Relaxed structures from a DFT study of AlH2I adsorbed on Al-terminated Ni2Al3(10-11)

They can include metastable forms and reference structures, such as a clean host or a free molecule. Learned potentials proposed many of the starting structures, and made any amorphous part.

A slab (Al61H2INi30), relaxed in rev-vdW-DF2 with the first 50 atoms held:
94
Lattice="11.7163 0 0 -5.5533 10.3166 0 0 0 25" pbc="T T F"
Al 5.361 1.13 6
Al 1.908 3.193 6
Al -1.546 5.256 6
Al 6.716 7.32 6
Al 3.262 9.383 6
Al 2.685 0.572 6.107
Al 8.154 1.882 6.054
Al -0.769 2.635 6.107
Al 4.7 3.946 6.054
Al 7.493 4.698 6.107
Al 1.246 6.009 6.054
Al 4.039 6.762 6.107
Al -2.208 8.072 6.054
Al 0.585 8.825 6.107
Al 6.055 10.136 6.054
Ni 9.837 0.777 7.418
Ni 6.383 2.841 7.418
Ni 2.929 4.904 7.418
Ni -0.524 6.967 7.418
Ni -3.978 9.031 7.418
Ni 7.162 0.221 7.528
Ni 3.708 2.284 7.528
Ni 0.254 4.348 7.528
Ni -3.2 6.411 7.528
Ni 5.063 8.474 7.528
Al 2.598 0.427 8.839
Al -0.856 2.49 8.839
Al 7.407 4.553 8.839
Al 3.953 6.617 8.839
Al 0.499 8.68 8.839
Al 5.391 1.179 8.892
Al 8.184 1.932 8.946
Al 1.937 3.243 8.892
Al 4.73 3.995 8.946
Al -1.517 5.306 8.892
Al 1.276 6.059 8.946
Al 6.746 7.369 8.892
Al -2.178 8.122 8.946
Al 3.292 9.433 8.892
Al 6.085 10.185 8.946
Ni 7.074 0.074 10.257
Ni 3.62 2.138 10.257
Ni 0.166 4.201 10.257
Ni -3.287 6.264 10.257
Ni 4.975 8.328 10.257
Ni 0.945 1.582 10.366
Ni 9.207 3.645 10.366
Ni 5.753 5.708 10.366
Ni 2.299 7.771 10.366
Ni -1.155 9.835 10.366
Al 1.195 5.92 11.646
Al -2.256 7.995 11.633
Al 5.999 10.049 11.65
Al 2.616 0.446 11.706
Al 8.105 1.805 11.656
Al -0.841 2.543 11.735
Al 1.96 3.285 11.748
Al 4.649 3.858 11.673
Al 7.399 4.538 11.717
Al 3.99 6.656 11.735
Al 0.502 8.698 11.698
Al 3.315 9.476 11.745
Al 5.426 1.226 11.78
Al -1.49 5.354 11.758
Al 6.774 7.417 11.75
Ni 9.892 0.84 13.231
Ni 0.837 1.427 13.151
Ni 9.09 3.454 13.227
Ni 2.951 4.981 13.228
Ni 5.64 5.509 13.215
Ni 2.209 7.602 13.151
Ni -1.294 9.611 13.219
Ni -0.457 7.069 13.27
Ni -3.93 9.14 13.266
Ni 6.445 2.955 13.463
Al 2.715 0.712 14.445
Al 5.297 1.067 14.447
Al 8.002 1.441 14.437
Al 1.756 3.242 14.438
Al 7.704 5.064 14.401
Al -1.372 5.156 14.439
Al 6.527 7.436 14.423
Al -2.478 7.631 14.357
Al 0.705 8.955 14.423
Al 3.388 9.267 14.429
Al -0.803 2.589 14.537
Al 4.38 3.674 14.517
Al 1.163 5.859 14.463
Al 4.009 6.706 14.534
Al 5.962 10.004 14.47
Al 6.508 3.281 15.916
H 7.373 4.727 16.11
H 4.93 3.85 16.273
I 7.844 1.818 17.575

A slab (Al61H2INi30), relaxed in rev-vdW-DF2 with the first 50 atoms held:
94
Lattice="11.7163 0 0 -5.5533 10.3166 0 0 0 25" pbc="T T F"
Al 5.361 1.13 6
Al 1.908 3.193 6
Al -1.546 5.256 6
Al 6.716 7.32 6
Al 3.262 9.383 6
Al 2.685 0.572 6.107
Al 8.154 1.882 6.054
Al -0.769 2.635 6.107
Al 4.7 3.946 6.054
Al 7.493 4.698 6.107
Al 1.246 6.009 6.054
Al 4.039 6.762 6.107
Al -2.208 8.072 6.054
Al 0.585 8.825 6.107
Al 6.055 10.136 6.054
Ni 9.837 0.777 7.418
Ni 6.383 2.841 7.418
Ni 2.929 4.904 7.418
Ni -0.524 6.967 7.418
Ni -3.978 9.031 7.418
Ni 7.162 0.221 7.528
Ni 3.708 2.284 7.528
Ni 0.254 4.348 7.528
Ni -3.2 6.411 7.528
Ni 5.063 8.474 7.528
Al 2.598 0.427 8.839
Al -0.856 2.49 8.839
Al 7.407 4.553 8.839
Al 3.953 6.617 8.839
Al 0.499 8.68 8.839
Al 5.391 1.179 8.892
Al 8.184 1.932 8.946
Al 1.937 3.243 8.892
Al 4.73 3.995 8.946
Al -1.517 5.306 8.892
Al 1.276 6.059 8.946
Al 6.746 7.369 8.892
Al -2.178 8.122 8.946
Al 3.292 9.433 8.892
Al 6.085 10.185 8.946
Ni 7.074 0.074 10.257
Ni 3.62 2.138 10.257
Ni 0.166 4.201 10.257
Ni -3.287 6.264 10.257
Ni 4.975 8.328 10.257
Ni 0.945 1.582 10.366
Ni 9.207 3.645 10.366
Ni 5.753 5.708 10.366
Ni 2.299 7.771 10.366
Ni -1.155 9.835 10.366
Al 8.095 1.813 11.644
Al -2.24 7.987 11.643
Al 6.004 10.053 11.64
Al 2.616 0.453 11.712
Al -0.837 2.526 11.719
Al 1.971 3.292 11.732
Al 4.637 3.861 11.682
Al 7.415 4.577 11.718
Al 1.198 5.906 11.688
Al 3.979 6.655 11.748
Al 0.512 8.703 11.717
Al 5.42 1.222 11.766
Al -1.495 5.353 11.77
Al 6.789 7.411 11.755
Al 3.308 9.487 11.752
Ni 0.824 1.387 13.192
Ni 9.103 3.463 13.198
Ni 2.979 4.989 13.249
Ni 5.654 5.532 13.207
Ni 2.196 7.609 13.157
Ni -1.267 9.652 13.199
Ni 9.877 0.879 13.253
Ni 6.401 2.95 13.299
Ni -0.429 7.026 13.305
Ni -3.904 9.119 13.259
Al 7.965 1.615 14.411
Al 1.876 3.213 14.385
Al 6.721 7.31 14.445
Al -2.354 7.765 14.406
Al 3.241 9.379 14.438
Al 5.871 9.83 14.399
Al 2.714 0.662 14.466
Al 5.301 1.151 14.456
Al -0.737 2.661 14.492
Al 7.567 4.784 14.464
Al -1.455 5.197 14.462
Al 0.628 8.909 14.466
Al 4.564 3.801 14.611
Al 4.076 6.818 14.558
Al 1.239 5.887 14.659
H 1.509 6.01 16.378
Al 3.161 6.45 16.897
I 4.391 4.048 17.391
H 2.926 7.142 18.314

A slab (Al61H2INi30), relaxed in rev-vdW-DF2 with the first 50 atoms held:
94
Lattice="11.7163 0 0 -5.5533 10.3166 0 0 0 25" pbc="T T F"
Al 5.361 1.13 6
Al 1.908 3.193 6
Al -1.546 5.256 6
Al 6.716 7.32 6
Al 3.262 9.383 6
Al 2.685 0.572 6.107
Al 8.154 1.882 6.054
Al -0.769 2.635 6.107
Al 4.7 3.946 6.054
Al 7.493 4.698 6.107
Al 1.246 6.009 6.054
Al 4.039 6.762 6.107
Al -2.208 8.072 6.054
Al 0.585 8.825 6.107
Al 6.055 10.136 6.054
Ni 9.837 0.777 7.418
Ni 6.383 2.841 7.418
Ni 2.929 4.904 7.418
Ni -0.524 6.967 7.418
Ni -3.978 9.031 7.418
Ni 7.162 0.221 7.528
Ni 3.708 2.284 7.528
Ni 0.254 4.348 7.528
Ni -3.2 6.411 7.528
Ni 5.063 8.474 7.528
Al 2.598 0.427 8.839
Al -0.856 2.49 8.839
Al 7.407 4.553 8.839
Al 3.953 6.617 8.839
Al 0.499 8.68 8.839
Al 5.391 1.179 8.892
Al 8.184 1.932 8.946
Al 1.937 3.243 8.892
Al 4.73 3.995 8.946
Al -1.517 5.306 8.892
Al 1.276 6.059 8.946
Al 6.746 7.369 8.892
Al -2.178 8.122 8.946
Al 3.292 9.433 8.892
Al 6.085 10.185 8.946
Ni 7.074 0.074 10.257
Ni 3.62 2.138 10.257
Ni 0.166 4.201 10.257
Ni -3.287 6.264 10.257
Ni 4.975 8.328 10.257
Ni 0.945 1.582 10.366
Ni 9.207 3.645 10.366
Ni 5.753 5.708 10.366
Ni 2.299 7.771 10.366
Ni -1.155 9.835 10.366
Al 8.101 1.805 11.63
Al 1.202 5.923 11.639
Al -2.268 7.99 11.643
Al 6.012 10.05 11.643
Al 2.613 0.453 11.729
Al 5.424 1.214 11.748
Al -0.844 2.505 11.697
Al 4.639 3.845 11.671
Al 7.415 4.561 11.694
Al 3.959 6.639 11.716
Al 0.511 8.695 11.705
Al 1.954 3.286 11.766
Al -1.492 5.346 11.771
Al 6.761 7.402 11.813
Al 3.311 9.489 11.753
Ni 9.889 0.89 13.24
Ni 0.838 1.391 13.212
Ni 6.412 2.92 13.234
Ni 9.1 3.453 13.2
Ni 5.643 5.541 13.165
Ni 2.181 7.581 13.204
Ni -1.258 9.653 13.184
Ni 3.006 4.961 13.279
Ni -0.472 7.048 13.264
Ni -3.938 9.099 13.275
Al 5.283 1.156 14.434
Al 7.954 1.586 14.384
Al -0.686 2.749 14.436
Al 1.071 5.678 14.392
Al -2.343 7.834 14.432
Al 3.265 9.376 14.437
Al 5.861 9.84 14.412
Al 2.691 0.559 14.511
Al 2.002 3.124 14.456
Al 7.504 4.717 14.452
Al -1.599 5.261 14.468
Al 4.036 6.794 14.509
Al 0.637 8.921 14.454
Al 4.651 3.796 14.594
Al 6.757 7.275 14.588
H 3.911 6.7 16.228
Al 5.542 6.938 16.827
I 5.561 4.184 17.254
H 5.341 7.661 18.235

A slab (Al61H2INi30), relaxed in rev-vdW-DF2 with the first 50 atoms held:
94
Lattice="11.7163 0 0 -5.5533 10.3166 0 0 0 25" pbc="T T F"
Al 5.361 1.13 6
Al 1.908 3.193 6
Al -1.546 5.256 6
Al 6.716 7.32 6
Al 3.262 9.383 6
Al 2.685 0.572 6.107
Al 8.154 1.882 6.054
Al -0.769 2.635 6.107
Al 4.7 3.946 6.054
Al 7.493 4.698 6.107
Al 1.246 6.009 6.054
Al 4.039 6.762 6.107
Al -2.208 8.072 6.054
Al 0.585 8.825 6.107
Al 6.055 10.136 6.054
Ni 9.837 0.777 7.418
Ni 6.383 2.841 7.418
Ni 2.929 4.904 7.418
Ni -0.524 6.967 7.418
Ni -3.978 9.031 7.418
Ni 7.162 0.221 7.528
Ni 3.708 2.284 7.528
Ni 0.254 4.348 7.528
Ni -3.2 6.411 7.528
Ni 5.063 8.474 7.528
Al 2.598 0.427 8.839
Al -0.856 2.49 8.839
Al 7.407 4.553 8.839
Al 3.953 6.617 8.839
Al 0.499 8.68 8.839
Al 5.391 1.179 8.892
Al 8.184 1.932 8.946
Al 1.937 3.243 8.892
Al 4.73 3.995 8.946
Al -1.517 5.306 8.892
Al 1.276 6.059 8.946
Al 6.746 7.369 8.892
Al -2.178 8.122 8.946
Al 3.292 9.433 8.892
Al 6.085 10.185 8.946
Ni 7.074 0.074 10.257
Ni 3.62 2.138 10.257
Ni 0.166 4.201 10.257
Ni -3.287 6.264 10.257
Ni 4.975 8.328 10.257
Ni 0.945 1.582 10.366
Ni 9.207 3.645 10.366
Ni 5.753 5.708 10.366
Ni 2.299 7.771 10.366
Ni -1.155 9.835 10.366
Al 8.094 1.816 11.639
Al 4.637 3.881 11.643
Al -2.234 7.986 11.646
Al 6.017 10.043 11.649
Al 2.625 0.445 11.716
Al -0.838 2.524 11.71
Al 1.97 3.281 11.741
Al 7.411 4.583 11.713
Al 1.192 5.916 11.665
Al 0.516 8.709 11.735
Al 3.325 9.504 11.706
Al 5.406 1.239 11.755
Al -1.498 5.349 11.766
Al 3.988 6.684 11.783
Al 6.797 7.405 11.756
Ni 9.902 0.877 13.235
Ni 0.84 1.392 13.186
Ni 9.083 3.45 13.205
Ni 2.956 4.979 13.218
Ni 5.627 5.538 13.229
Ni 2.182 7.581 13.193
Ni 6.429 2.941 13.261
Ni -0.458 7.033 13.286
Ni -3.917 9.113 13.26
Ni -1.252 9.631 13.251
Al 5.357 1.122 14.439
Al 7.972 1.552 14.396
Al 1.889 3.181 14.414
Al 4.521 3.691 14.42
Al 7.545 4.809 14.446
Al 6.627 7.348 14.444
Al -2.398 7.743 14.409
Al 3.318 9.334 14.354
Al 5.914 9.904 14.439
Al 2.729 0.642 14.466
Al -0.725 2.699 14.467
Al -1.524 5.212 14.456
Al 1.141 5.784 14.562
Al 0.63 8.841 14.562
Al 3.988 6.7 14.696
H 1.268 5.779 16.269
Al 2.686 6.554 16.931
I 0.986 8.693 17.331
H 2.844 5.925 18.392

A slab (Al61H2INi30), relaxed in rev-vdW-DF2 with the first 50 atoms held:
94
Lattice="11.7163 0 0 -5.5533 10.3166 0 0 0 25" pbc="T T F"
Al 5.361 1.13 6
Al 1.908 3.193 6
Al -1.546 5.256 6
Al 6.716 7.32 6
Al 3.262 9.383 6
Al 2.685 0.572 6.107
Al 8.154 1.882 6.054
Al -0.769 2.635 6.107
Al 4.7 3.946 6.054
Al 7.493 4.698 6.107
Al 1.246 6.009 6.054
Al 4.039 6.762 6.107
Al -2.208 8.072 6.054
Al 0.585 8.825 6.107
Al 6.055 10.136 6.054
Ni 9.837 0.777 7.418
Ni 6.383 2.841 7.418
Ni 2.929 4.904 7.418
Ni -0.524 6.967 7.418
Ni -3.978 9.031 7.418
Ni 7.162 0.221 7.528
Ni 3.708 2.284 7.528
Ni 0.254 4.348 7.528
Ni -3.2 6.411 7.528
Ni 5.063 8.474 7.528
Al 2.598 0.427 8.839
Al -0.856 2.49 8.839
Al 7.407 4.553 8.839
Al 3.953 6.617 8.839
Al 0.499 8.68 8.839
Al 5.391 1.179 8.892
Al 8.184 1.932 8.946
Al 1.937 3.243 8.892
Al 4.73 3.995 8.946
Al -1.517 5.306 8.892
Al 1.276 6.059 8.946
Al 6.746 7.369 8.892
Al -2.178 8.122 8.946
Al 3.292 9.433 8.892
Al 6.085 10.185 8.946
Ni 7.074 0.074 10.257
Ni 3.62 2.138 10.257
Ni 0.166 4.201 10.257
Ni -3.287 6.264 10.257
Ni 4.975 8.328 10.257
Ni 0.945 1.582 10.366
Ni 9.207 3.645 10.366
Ni 5.753 5.708 10.366
Ni 2.299 7.771 10.366
Ni -1.155 9.835 10.366
Al 8.11 1.797 11.642
Al 4.649 3.866 11.65
Al 1.197 5.92 11.631
Al -2.261 7.992 11.647
Al 2.61 0.436 11.711
Al -0.849 2.51 11.706
Al 7.419 4.574 11.714
Al 3.982 6.666 11.748
Al 0.513 8.702 11.702
Al 5.999 10.042 11.671
Al 5.418 1.223 11.766
Al 1.958 3.276 11.762
Al -1.493 5.348 11.769
Al 6.782 7.416 11.76
Al 3.311 9.484 11.753
Ni 0.845 1.414 13.182
Ni 9.091 3.469 13.195
Ni 2.962 4.96 13.244
Ni 5.643 5.544 13.217
Ni 2.187 7.576 13.162
Ni -1.233 9.661 13.181
Ni 9.908 0.856 13.259
Ni 6.438 2.913 13.271
Ni -0.477 7.057 13.26
Ni -3.948 9.114 13.282
Al 8.008 1.575 14.409
Al 4.552 3.686 14.433
Al 1.067 5.725 14.406
Al -2.35 7.848 14.422
Al 3.315 9.317 14.434
Al 2.732 0.612 14.468
Al 5.361 1.105 14.467
Al -0.733 2.718 14.461
Al 1.906 3.163 14.469
Al 7.518 4.746 14.468
Al -1.59 5.262 14.473
Al 6.721 7.306 14.506
Al 0.665 8.891 14.453
Al 3.968 6.706 14.556
Al 5.99 10.039 14.571
H 6.537 7.432 16.265
H 5.918 9.842 16.3
Al 5.032 8.293 16.444
I 4.31 8.281 18.857
